| Formula | Symmetry | System | Method | Result |
|---|---|---|---|---|
| V<sub>5</sub>Ba<sub>5</sub>O<sub>14</sub> | P-3m1, No. 164 | (0001) in-plane biaxial strain of +0.5% | PBEsol | net magnetic moment μ 0.21 μB per atom |
| AlNiLa<sub>2</sub>O<sub>6</sub> | R-3, No. 148 | antiferromagnetic order between adjacent (10-11) planes | PBEsol | maximum site-projected spin moment 0.722 μ_B; relative energy E<sub>rel</sub> (FM-initialized state taken as zero) -28.27 meV per Ni atom |